Simulation summary

| Compound | Space group | System | Method | Remark | Result |
|---|---|---|---|---|---|
| (101) surface of α-cristobalite SiO$_2$ with 4.9 Q³ silanols per nm² | - | reaction O-InMe2* + H2Se → O-InMe(SeH)* + CH4 (co-reactant's ligand exchange; following O-H* + InMe3 → O-InMe2* + CH4; the grafted In is bonded to one O and one OH of the surface), cell area 1.63 nm² | r2SCAN+rVV10 | - | lower bound on the transition state's imaginary frequency 468 cm-1 |
| Al3Nb | I4/mmm | interstitial H next to a vacancy of Nb, D022 structure | r2SCAN | not checked against measurements | formation energy relative to that of H's most stable site (extreme Al-rich limit, where a native defect costs no energy) 0.00 eV; formation energy relative to that of H's most stable site (extreme Nb-rich limit, where a native defect costs no energy) 2.98 eV; formation energy relative to that of H's most stable site (chemical potentials midway between their two extremes) 1.34 eV |
| polar orthorhombic Hf$_{0.5}$Zr$_{0.5}$O$_2$ (space group 29) with cation-site Be at 3.12% and compensating O vacancies on 1.56% of the O sublattice | - | uniform switching with polar-spacer interchange, (001) film, ε$_{biax}$ = 0%, one quasirandom Zr$_{16}$Hf$_{15}$BeO$_{63}$ cell | r2SCAN+rVV10 | not checked against measurements | switching barrier 49.7 meV per formula unit; energy of the reversed state relative to the start, with the dopants left in place 4.2 meV per formula unit; spontaneous polarization (half the charge switched along c) 47.7 μC/cm² |
| pristine (-111) facet of m-HfO$_2$ | - | Cl atom (in ClOS; bonded to S, and to Hf of the surface) of reacted SOCl2 (split into ClOS (on Hf and O) and Cl (on Hf)), adsorbate coverage of 0.76 per nm² | r2SCAN on r2SCAN+rVV10 geometries | other products may be lower | Bader charge of Cl (ground state) -0.46 e; Bader charge of Cl (with the core hole, counting its charge) 0.09 e; adsorbate's gain of Bader electrons with the core hole (which overstates the charge transfer) 0.28 |